First-principles data

| crystal | symmetry | system | functional | remark | result |
|---|---|---|---|---|---|
| Zr$_2$Pb$_4$Sb$_2$O$_{13}$ | Imm2 | uniaxial [100] strain of -3.6% | r²SCAN | - | axial stress under uniaxial loading (tensile positive) -7.914 GPa |
| Mn2Fe3Co7 | Fmmm | - | PET-OMat-S (machine-learned potential) | - | formation energy per atom 0.05 eV atom⁻¹ |
| PbCsBr$_2$I | P4/mmm | uniaxial [110] strain of -0.8% | PBEsol | - | mean transverse normal strain 0.286 % |
| Na-In-Sn compound Na$_2$InSn | P6$_3$/mmc | - | MACE-MPA-0 (machine-learned potential) | - | compression modulus 21 GPa |
| InGaP2 | Fdd2 | - | PET-OMAD-S+D3(BJ) (machine-learned potential) | - | volume per atom 22.0 A^3/atom |
| MoWS$_2$Se$_2$ | P$\bar{6}$m2 | uniaxial [1$\bar{1}$00] strain of +1% | GFN1-xTB (tight binding) | - | volume per atom 18.3 A^3/atom |
| Cu2ZnO4 | I41/amd | - | MACE-MPA-0+D3(BJ) (machine-learned potential) | - | volume per atom 11.3 A^3/atom |
| niobium sulfide (NbS$_2$) | - | ultrathin sheet | PET-OMAD-S (machine-learned potential) | without LO-TO splitting | highest phonon wavenumber at q = 0 (without LO–TO splitting) 386 cm⁻¹ |
| GeBiGaSe4 | I-4m2 | - | LDA | - | formation energy per atom -0.16 eV atom⁻¹ |
| NbHfSi$_2$O$_8$ | P2 | -3.6% [100] uniaxial strain, lateral dimensions fixed | PBE | - | axial stress under uniaxial loading (tensile positive) -7.919 GPa |
| barium zirconium telluride (Ba$_3$Zr$_2$Te$_7$) | I4/mmm | - | LDA | - | DOS within ~0.4 eV of E$_F$ 0.224 states/eV per atom |
| yttrium scandium aluminum oxide (Y$_2$ScAlO$_6$) | P$\bar{6}$m2 | - | r²SCAN | - | direction-averaged hole mass m$_h$ (harmonic mean) 1.488 mₑ; Voigt–Reuss–Hill shear modulus 79.20 GPa; Hill-averaged Young's modulus 206.3 GPa; c$_{11}$ 261.4 GPa; c$_{12}$ 132.9 GPa |
| YP2 | P6/mmm | - | PW91 | - | calculated VBM–CBM gap 0.00 eV |
| Li$_6$S$_2$HCl | C2 | - | PBE+D4 | - | calculated smallest direct gap 3.941 eV |
| TaWSi4 | C2/m | +2.4% biaxial strain in the (010) plane | PBE | - | volume per atom 14.6 A^3/atom |
| Fe-Ir-Pt-Ni compound Fe$_3$IrPt$_3$Ni$_5$ | Pmmm | - | revPBE | - | DOS within ~0.4 eV of E$_F$ 1.004 states/eV per atom; spin polarisation in the vicinity of the Fermi level -39.07 %; largest single-site spin moment (m$_{max}$) 3.035 μ_B |